Computed values

Task: estimate the r²SCAN+rVV10 result for Y₆SnTe₂Se₃ (space group No. 12) (remark: metallic, and in good metals electrons carry most of the heat).
Answer: Pugh ratio (K/G) 1.75, longitudinal wave velocity 4.63 km s⁻¹, speed of sound (transverse waves) 2.64 km s⁻¹, mean sound velocity v_m 2.93 km s⁻¹, T_Debye 293 K and minimum lattice thermal conductivity κ_min 0.62 W/m·K